Simulation summary

HSE06 run on beta-gallium sesquioxide (C2/m), defect pair of a hydrogen interstitial defect and an iron-on-gallium substitution (H_i–Fe_Ga), charge +1, spin 5/2, on the Ga site with 6 O at a mean 2.00 Å, about Cs symmetry, nucleus: O with 3 Ga at 1.87 to 2.10 Å and 1 Fe at 1.97 Å, 1.97 Å from the atom with the most spin finished: net p spin on the atom (in its PAW sphere) = 0.099 electrons
BEEF-vdW on rev-vdW-DF2 geometries run on unmodified tantalum (110), ordered monolayer of the thiol C4H10S (R-SH → RS* + ½ H2, R = butyl) (remark: this kind of calculation missed its lab check) finished: packing density with the lowest energy per molecule (out of 3.72, 4.35 and 5.21) = 3.72 molecules/nm²
HSE06 (relaxed in HSE06) run on substitutional N on the O site in amorphous Ga-Zn-O (Ga:Zn = 1:1), for EF at the conduction band minimum and ½N2 and ½O2 reservoirs, at the oxygen site formerly bound to gallium at 1.92 and 1.96 Å and zinc at 2.00 and 2.21 Å (remark: a learned potential made the glass; not checked against measurements, and a related check on crystals missed; one site in one model) finished: formation energy (charge +1) = 6.81 eV, formation energy (charge 0) = 4.84 eV, formation energy (charge -1) = 3.11 eV
transition-state theory on rev-vdW-DF2//r2SCAN+rVV10 run on bare Ru(0001) slab, reaction Hf(NMe2)4 → C8H23HfN4* + H* (by C-H scission; Hf(NMe2)4 = tetrakis(dimethylamido)hafnium) at a full inhibitor layer of ethanethiol (bound by EtSH → C2H5S* + ½ H2; 6.3 per nm²), less one molecule per cell,, surface cell area 1.57 nm², p = 10 Pa (remark: not checked against measurements; with estimated vibrations) finished: Arrhenius activation energy of the reaction from the adsorbed state (250 °C) = 1.68 eV, log10 of the rate constant of the reaction from the adsorbed state in s⁻¹ (250 °C) = -7.6, log10 of the reaction probability per collision (250 °C) = -22.5
a collision-limit estimate on r2SCAN-D4//PBE0-D3(BJ) run on gas-phase reaction GaMe2Cl → GaMe2 + Cl (remark: not checked against measurements) finished: log10 of an upper bound on the high-pressure rate constant in s⁻¹ (200 °C) = -33.5, log10 of an upper bound on the high-pressure rate constant in s⁻¹ (300 °C) = -24.7, log10 of an upper bound on the high-pressure rate constant in s⁻¹ (400 °C) = -18.6
RPBE ΔSCF on r2SCAN+rVV10 geometries run on bare Ir(111), Cl atom (in Cl2Si; bonded to Si) of reacted Si2Cl6 (split into Cl2Si (on Ir), Cl3Si (on Ir) and Cl (on Ir)), coverage 0.98 per nm² (remark: its lab check passed, but had no case like this; other products may be lower) finished: core-level Cl 2p3/2 binding energy (from the Fermi level, calibrated to one measured line) = 198.85 eV
rev-vdW-DF2//r2SCAN+rVV10 run on initially clean Ge(100)-p(2×2) with buckled dimers after adsorption of 3.1 F atoms per nm², reaction HF(g) → F(surface) + 1/2 H2(g), 1.28 nm² surface cell (remark: r2SCAN+rVV10 missed its lab check on metals) finished: mean reaction energy (from zero up to this coverage) = -0.79 eV
r²SCAN run on scandium trialuminide (Pm-3m), free-standing (100) slab, 0.61 nm thick,, 3 atomic layers thick, Al-terminated top and bottom, top side covered with 6 ordered Cl adatoms per nm², current in the [010] direction at 300 K, site-projected within atomic spheres finished: share of the ballistic conductance (on the adsorbed Cl) = 6.4 %, share of the ballistic conductance (layer 1 from the top, Al) = 17.7 %, share of the ballistic conductance (layer 2 from the top, Al/Sc) = 48.3 %, share of the ballistic conductance (layer 3 from the top, Al) = 27.7 %
PBEsol run on titanium trialuminide (I4/mmm), magnesium-on-aluminum substitution (Mg_Al), Al site, Wyckoff position 4d, Al3Ti-type (D0_22) (remark: not checked against measurements) finished: formation energy relative to that of Mg's most stable site (extreme Al-rich limit, where a native defect costs no energy) = 1.32 eV, formation energy relative to that of Mg's most stable site (extreme Ti-rich limit, where a native defect costs no energy) = 0.14 eV, formation energy relative to that of Mg's most stable site (chemical potentials midway between their two extremes) = 0.14 eV
r2SCAN-D4//ωB97X-D3(BJ) run on gaseous PO(OH), name: hydroxooxophosphorus (remark: not checked against measurements) finished: vertical ionization energy = 10.97 eV, adiabatic ionization energy = 10.64 eV, adiabatic electron affinity = 0.47 eV, anion vertical detachment energy = 0.69 eV
HSE06 on r2SCAN geometries run on a-In–Ga–Zn–O with cation ratio In:Ga:Zn = 1:3:2, In atom (bonded to 5 O; 3.85 Å from the defect) at interstitial H (charge +1; as a hydroxyl; nearest metals Ga at 2.5 Å, Ga at 2.6 Å, In at 2.9 Å, In at 3.3 Å and Zn at 3.5 Å) (remark: such values missed their lab check, which had only other elements; a learned potential made the glass; the sign means little, as η is near 1) finished: quadrupole coupling C_Q of ¹¹⁵In = 243 MHz
DD-RSH-CAM run on ordered Hf0.5Zr0.5O2 (Cmmm), boron interstitial defect (B_i) (remark: a lower state may be missing; an unsure finite-size correction; a charge may not be stable; the carriers may be the host's own; this method missed its lab check) finished: transition level above valence band (-4/-5) = 5.92 eV, transition level below conduction band (-4/-5) = 0.53 eV